First-principles data

r²SCAN run on 4H-SiC (P63mc), B on Si's site next to interstitial C, 4H polytype, charge +1, Cs symmetry, atom: the defect's B, with 3 C as neighbours finished: highest local vibrational mode (LVM) frequency with only this atom allowed to move = 1069 1/cm, ν̃_E (intermediate-stiffness axis, all other atoms fixed) = 823 1/cm, single-atom vibrational frequency in the softest direction with all other atoms frozen = 564 1/cm
r²SCAN run on diamond cubic Si (Fd-3m), point defect Be_Si, charge -1, C3v but nearly Td symmetry, atom: the defect's Be, with 4 Si as neighbours (remark: a nearby empty level may soften the modes too much) finished: highest local vibrational mode (LVM) frequency with only this atom allowed to move = 537 1/cm, ν̃_E (intermediate-stiffness axis, all other atoms fixed) = 460 1/cm, single-atom vibrational frequency in the softest direction with all other atoms frozen = 429 1/cm
r²SCAN run on alpha-quartz SiO₂ (P3₂21), Oᵢ-Hᵢ complex, charge 0, C1 symmetry, atom: the defect's O, with 1 H, 1 Si and 2 O as neighbours finished: highest local vibrational mode (LVM) frequency with only this atom allowed to move = 928 1/cm, ν̃_E (intermediate-stiffness axis, all other atoms fixed) = 401 1/cm, single-atom vibrational frequency in the softest direction with all other atoms frozen = 362 1/cm
r²SCAN run on α-Al2O3 (R-3c), N on O's site, charge +2, C1 symmetry, atom: the defect's N, with 1 O and 3 Al as neighbours finished: highest local vibrational mode (LVM) frequency with only this atom allowed to move = 701 1/cm, ν̃_E (intermediate-stiffness axis, all other atoms fixed) = 582 1/cm, single-atom vibrational frequency in the softest direction with all other atoms frozen = 429 1/cm
PBEsol at r²SCAN's lattice run on wurtzite AlN, point defect Si_Al, charge +1, C3v symmetry, atom: the defect's Si, with 4 N as neighbours finished: highest local vibrational mode (LVM) frequency with only this atom allowed to move = 547 1/cm
PBEsol at r²SCAN's lattice run on beta-Si3N4 (P63/m), S on N's site, charge +1, C3h symmetry, atom: the defect's S, with 3 Si as neighbours finished: highest local vibrational mode (LVM) frequency with only this atom allowed to move = 493 1/cm
r²SCAN run on monoclinic HfO₂, Si_Hf-Ba_Hf complex, charge -2, C1 symmetry, atom: the defect's Si, with 5 O as neighbours finished: highest local vibrational mode (LVM) frequency with only this atom allowed to move = 631 1/cm, ν̃_E (intermediate-stiffness axis, all other atoms fixed) = 552 1/cm, single-atom vibrational frequency in the softest direction with all other atoms frozen = 352 1/cm
r²SCAN run on zinc-blende SiGe (F-43m), B on Si's site next to a vacancy of Si, an ordered alloy, charge -1, Cs symmetry, atom: the defect's B, with 4 Ge as neighbours (remark: a nearby empty level may soften the modes too much; another spin is lower in r2SCAN) finished: highest local vibrational mode (LVM) frequency with only this atom allowed to move = 547 1/cm, ν̃_E (intermediate-stiffness axis, all other atoms fixed) = 532 1/cm, single-atom vibrational frequency in the softest direction with all other atoms frozen = 464 1/cm
r²SCAN run on 2H-WS₂, Hᵢ-Hᵢ complex, 2H polytype, at the measured lattice, charge 0, C2h symmetry, atom: one of the defect's two H, with 1 H as neighbours finished: highest local vibrational mode (LVM) frequency with only this atom allowed to move = 2967 1/cm, ν̃_E (intermediate-stiffness axis, all other atoms fixed) = 599 1/cm, single-atom vibrational frequency in the softest direction with all other atoms frozen = 464 1/cm
r²SCAN run on rutile SnO₂ (P4₂/mnm), Hᵢ-v_O complex, charge +1, C2v symmetry, atom: the defect's H, with 3 Sn and 1 O as neighbours (remark: the H fills the vacancy) finished: highest local vibrational mode (LVM) frequency with only this atom allowed to move = 1053 1/cm, ν̃_E (intermediate-stiffness axis, all other atoms fixed) = 819 1/cm, single-atom vibrational frequency in the softest direction with all other atoms frozen = 784 1/cm
r²SCAN run on ZB GaAs, Hᵢ-C_As complex, charge 0, C3v symmetry, atom: the defect's C, with 1 H and 3 Ga as neighbours finished: highest local vibrational mode (LVM) frequency with only this atom allowed to move = 861 1/cm, ν̃_E (intermediate-stiffness axis, all other atoms fixed) = 586 1/cm, single-atom vibrational frequency in the softest direction with all other atoms frozen = 586 1/cm
r²SCAN run on wurtzite GaN (P63mc), interstitial F next to interstitial H, charge 0, Cs symmetry, atom: the defect's F, with 1 H, 3 Ga and 5 N as neighbours finished: highest local vibrational mode (LVM) frequency with only this atom allowed to move = 463 1/cm, ν̃_E (intermediate-stiffness axis, all other atoms fixed) = 390 1/cm, single-atom vibrational frequency in the softest direction with all other atoms frozen = 372 1/cm
r²SCAN run on cubic diamond (C), Hᵢ-v_C complex, charge -1, C3v symmetry, atom: the defect's H, with 1 C as neighbours finished: highest local vibrational mode (LVM) frequency with only this atom allowed to move = 2964 1/cm, ν̃_E (intermediate-stiffness axis, all other atoms fixed) = 1283 1/cm, single-atom vibrational frequency in the softest direction with all other atoms frozen = 1270 1/cm
RPBE at r²SCAN's lattice run on β-Ga2O3 (C2/m), Zr on Ga's site next to interstitial O, charge +1, at a 6-fold site of Ga and a 3-fold site of O, C1 symmetry, atom: the defect's O, with 1 O, 1 Ga and 1 Zr as neighbours (remark: the structure may be metastable in r2SCAN) finished: highest local vibrational mode (LVM) frequency with only this atom allowed to move (80-site supercell, single-k-point sampling) = 521 1/cm
r²SCAN run on HfSiO4 (I41/amd), N on O's site next to P on Si's site, charge -2, Cs symmetry, atom: the defect's P, with 1 N, 2 O and 1 Si as neighbours finished: highest local vibrational mode (LVM) frequency with only this atom allowed to move = 753 1/cm, ν̃_E (intermediate-stiffness axis, all other atoms fixed) = 554 1/cm, single-atom vibrational frequency in the softest direction with all other atoms frozen = 522 1/cm
HSE06 at r²SCAN's lattice run on Si2N2O (Cmc21), C on N's site, charge +1, C1 symmetry, atom: the defect's C, with 3 Si as neighbours finished: highest local vibrational mode (LVM) frequency with only this atom allowed to move = 833 1/cm